Computed values

We ran HSE06 on phosphorus on the silicon site adjacent to a silicon vacancy in zirconium silicate [I41/amd, #141] (charge 0, spin 1/2, about Cs symmetry, nucleus: Si with 4 O at 1.62 to 1.64 Å, 3.38 Å from the atom with the most spin) and found that its atomic spin population (Voronoi partitioning) is 0.000 electrons.
We ran PBEsol on HSE06 geometries on vanadium on the lanthanum site in hexagonal lanthanum oxide (charge +1, spin 1/2, about Cs symmetry, nucleus: La with 7 O at 2.37 to 2.72 Å, 3.97 Å from the atom with the most spin, mean of 2 alike) and found that its atomic spin population (Voronoi partitioning) is 0.005 electrons.
When tungsten on the hafnium site adjacent to an oxygen vacancy in monoclinic hafnium oxide [P21/c, #14] (charge +1, spin 1/2, on the O site with 4 Hf at a mean 2.20 Å, about C1 symmetry, nucleus: Hf with 6 O at 2.03 to 2.25 Å, 3.38 Å from the atom with the most spin) is calculated with PBEsol on HSE06 geometries, the atomic spin population (Voronoi partitioning) is -0.001 electrons.
When Y on Hf's site next to interstitial H in HfZrO4 [Pc] (polar orthorhombic phase, Hf and Zr in alternate (001) planes, charge +1, spin 1/2, about C1 symmetry, nucleus: Y with 8 O at 2.14 to 3.06 Å and 1 H at 2.74 Å, part of the defect, 2.38 Å from the atom with the most spin) is calculated with r²SCAN on HSE06 geometries, the atomic spin population (Voronoi partitioning) is -0.001 electrons.